First-principles data

r2SCAN predicts that Ag2CuAl (P3m1) (at 2.5 GPa) has a theoretical bandgap of 0.0 eV.